Compound  Symmetry  Functional  Remark  Formation energy [eV/atom]
intermetallic Co3Cu8  #12  GGA-PBEsol  -  0.1
strontium nickel phosphide (Sr4Ni3P)  #25  GGA-PBEsol  -  -0.3
intermetallic Ti2Fe2In  #127  r²SCAN  doubtful  -0.1
intermetallic Ni3AgCu4In4  #156  r²SCAN-L  doubtful: it includes the strain energy of another functional's geometry  0.1